Task: estimate the EAM (force field) result for Pd5Ag (No. 123).
Answer: minimum optical phonon frequency ω_min at the Γ point (imaginary modes negative) 61.00 cm^-1

Task: estimate the HSE result for Sc3CuIn2Al3 (P-62m) (remark: doubtful: it includes the strain energy of another functional's geometry).
Answer: formation enthalpy -0.46 eV per atom

Task: estimate the EV93 result for BaMgO2 (P4/nmm).
Answer: me* 0.55 m_e

Task: estimate the LDA result for HfZrTiS6 (No. 8) (+2.4% [010] uniaxial strain).
Answer: computed energy band gap 0.38 eV

Task: estimate the PET-MAD-S 1.6 (machine-learned potential) result for Ta2ZrCN2 (No. 156) (remark: without LO-TO splitting).
Answer: highest optical phonon frequency at Γ 607 cm^-1

Q: What does LDA give for TiOsTe (No. 216)?
A: The average volume per atom is 18.6 A^3/atom.

Q: What does r²SCAN give for corundum-type indium sesquioxide (No. 167) (+1.5% biaxial strain parallel to (11-20), zero out-of-plane strain)?
A: The minimum optical phonon frequency ω_min at the Γ point (imaginary modes negative) is 122.0 cm^-1, the direction-averaged optical dielectric constant is 4.594 and the isotropically averaged refractive index n(λ → ∞) is 2.143.
Experimentally, unstrained In2O3 (Ia-3) has an electronic permittivity of 3.95 and a refractive index of 2.1.

Task: estimate the MACE-MPA-0 (machine-learned potential) result for CaGe (Cmcm).
Answer: minimum optical phonon frequency ω_min at the Γ point (imaginary modes negative) 78.99 cm^-1

Q: What does SevenNet-l3i5 (machine-learned potential) give for Ba4OSe3 (R-3m)?
A: The Voigt–Reuss–Hill shear modulus is 8.12 GPa, the VRH Young's modulus is 22.62 GPa, the c11 is 42.92 GPa, the c12 is 38.46 GPa, the c13 is 24.20 GPa and the c33 is 59.01 GPa.

Task: estimate the AM05 result for La2Al2SeS3 (No. 6) (remark: doubtful: the cell and its end members may not have kept one structure).
Answer: mixing enthalpy with respect to Pmn21 LaAlSe2 and Pmn21 LaAlS2 6.544 meV per atom

Task: estimate the MS2 result for CsAlSeS (No. 40).
Answer: computed minimum direct band gap 3.679 eV

Task: estimate the PET-OMat-S+D3(BJ) (machine-learned potential) result for NaRbKSb (No. 216).
Answer: minimum optical phonon frequency ω_min at the Γ point (imaginary modes negative) 25.39 cm^-1

Task: estimate the r²SCAN result for NaInSeTe (No. 24).
Answer: bulk modulus B0 23 GPa

Q: What does GGA-PBEsol give for BiSb3S4O4 (Amm2)?
A: The average volume per atom is 17.5 A^3/atom.

Task: estimate the GGA-PBEsol result for Sr3PbO4 (No. 38).
Answer: average volume per atom 17.0 A^3/atom

Task: estimate the HSE result for PbGe3O8 (P2/m).
Answer: computed minimum direct band gap 2.064 eV

Q: What does r2SCAN+D3(BJ)-ATM give for HgHfCl6 (No. 148) (+1.5% [0001] uniaxial strain)?
A: The average volume per atom is 25.3 A^3/atom.

Q: What does BEEF-vdW give for Cs2AuCl (No. 63) ((001)-plane biaxial strain: +1.2%) (remark: doubtful: it relaxed to a cell whose proportions differ from the given one's by over 8%)?
A: The computed energy band gap is 1.92 eV.

Q: What does HSE give for HgTlGaSnBr4 (No. 8)?
A: The computed minimum direct band gap is 2.616 eV.

Task: estimate the r2SCAN+D3(BJ) result for Li2B (No. 166).
Answer: computed energy band gap 0.00 eV

Q: What does MACE-MPA-0 (machine-learned potential) give for WPtCd (No. 129) ((001)-plane biaxial strain: +1.5%)?
A: The average volume per atom is 17.3 A^3/atom.

Task: estimate the GGA-PBEsol result for Au2AgZn (No. 123) (at a pressure of 6 GPa).
Answer: computed energy band gap 0.00 eV

Task: estimate the GGA-PBEsol result for K2InLiTeSe (No. 24) (remark: without LO-TO splitting).
Answer: highest optical phonon frequency at Γ 314 cm^-1

Q: What does HSE give for MgSn4Se5 (No. 166) ((0001)-plane biaxial strain: +1%)?
A: The average volume per atom is 26.3 A^3/atom.

Q: What does PET-OMat-S (machine-learned potential) give for In3Al3NP5 (P3m1) (at 4.5 GPa)?
A: The average volume per atom is 20.7 A^3/atom.

Task: estimate the r²SCAN result for Sn4P7N (R3).
Answer: ρ 4.918 g cm⁻³, mean nearest-neighbour distance 2.199 Å, a 8.731 Å, c-axis lattice parameter 10.83 Å, mean shortest distance from N to any other atom 1.700 Å and mean shortest distance from P to any other atom 2.069 Å

Task: estimate the r²SCAN result for InGa2AsSb2 (No. 156) ((10-10)-plane biaxial strain: -3%) (remark: without LO-TO splitting).
Answer: highest optical phonon frequency at Γ 232 cm^-1

Q: What does MACE-MPA-0 (machine-learned potential) give for Rb2CaCd2Te4 (No. 12)?
A: The formation enthalpy is -0.99 eV per atom.

Task: estimate the GGA-PBEsol result for Cu5Ag3 (No. 38) (remark: without LO-TO splitting).
Answer: highest optical phonon frequency at Γ 229 cm^-1

Task: estimate the r2SCAN+D4 result for AgZnGaSe3 (No. 8).
Answer: computed energy band gap 0.54 eV

Task: estimate the r²SCAN result for V2Ni2PtPd (No. 25).
Answer: a 2.666 Å, lattice parameter b 3.587 Å, c-axis lattice parameter 8.000 Å, ρ 11.30 g cm⁻³, mean nearest-neighbour distance 2.568 Å and shortest bond length from Pd to its first coordination sphere 2.606 Å

Task: estimate the MACE-MPA-0 (machine-learned potential) result for Sr3Sc2O5S (No. 123).
Answer: bulk modulus B0 104 GPa